Computed values

Calculations on Mg3B2CrO8 (Pc) with PBE+U yield an E_form of -2.82 eV/atom.

With PBE, we obtain for ordered Hf0.25Zr0.75O2 (C222) an E_form of -3.45 eV/atom.

Calculations on GdAu9Si2 (I41/amd) with PBE+U yield an E_form of -0.17 eV/atom.

Calculations on YGa3 (Pm-3m) with LDA yield an E_form of -0.61 eV/atom.

Calculations on HfZrGe2Se8 (C222) with PBE (remark: doubtful: it includes the strain energy of another functional's geometry) yield an E_form of -0.52 eV/atom.

With SCAN, we obtain for Cs2Au2I3Cl3 (Fmm2) (remark: doubtful: it includes the strain energy of another functional's geometry) an E_form of -1.11 eV/atom.

Calculations on TaRuNi2 (P4/mmm) with PBE yield an E_form of -0.32 eV/atom.

With PBEsol, we obtain for KScTi2O6 (Amm2) an E_form of -2.98 eV/atom.